Simulation summary

Cs5GeP3 (Pnma) / r²SCAN+rVV10 / electron effective mass m_n* (density of states): 2.5 m_e / N_c at 300 K: 9.9e+19 per cm³ / energy separation between the two lowest conduction bands: 0.00 eV / valence-band hole effective mass: 3.2 m_e / hole density-of-states effective mass: 4.2 m_e / effective valence band density of states (300 K): 2.1e+20 per cm³
MnInF3 (Pm-3m) / r²SCAN+U / elastic constant C11: 120 GPa / elastic constant C12: 50.4 GPa / elastic constant C44: 21.9 GPa
K2Tl3GaBr6 (C2/m) / r²SCAN+rVV10 / d_NN(Ga–Br): 3.13 angstrom / d_NN(K–Br): 3.22 angstrom / d_NN(Tl–Br): 3.28 angstrom
CmI2Cl (C2/m) / r²SCAN+rVV10 / cell volume per atom: 41.6 Å3/atom